{"compound": "silicon-rich hydrogenated amorphous silicon nitride (SiN:H) with 13% H (modelled as Si52N56H16)", "system": "one H2 molecule, at one cell's lowest site, centred 2.73 Å from the nearest atom of the undisturbed glass, closest contact H to H 2.65 Å", "method": "PBE0-D3(BJ) on r2SCAN+rVV10 geometries", "remark": "not checked against measurements; the glass is a bond-switching model", "solution energy (from the free gas, negative if bound) [eV]": -0.19}
{"compound": "Au", "space_group": "#225", "system": "Al at a substitutional site (Al_{Au})", "method": "optB86b-vdW on r2SCAN geometries", "remark": "not checked against measurements", "solution energy (against bulk Al) [eV]": -0.91}
{"compound": "MoN", "space_group": "#62", "system": "V_N–O complex, O with 6 Mo and 3 N neighbors, including N vacancy formation, chemical potentials from gaseous O₂ for O and the pure element for N", "method": "PBEsol on rescaled r2SCAN geometries", "remark": "not checked against measurements; the defect's cell may have distorted, which slightly raises its energy", "solution energy (without zero-point energy) [eV]": -0.60, "solution energy (with zero-point energy from r2SCAN) [eV]": -0.58}
{"compound": "Al₃Ni₂", "space_group": "#164", "system": "V_Al–S complex, energetically preferred Al site, S adjacent to 5 Ni and 6 Al, includes forming the vacancy, sulfur uptake from H₂S giving off H₂, removed atom going to pure aluminum", "method": "PBEsol on rescaled r2SCAN geometries", "remark": "not checked against measurements", "solution energy (without zero-point energy) [eV]": 1.46, "solution energy (with zero-point energy from r2SCAN) [eV]": 1.35}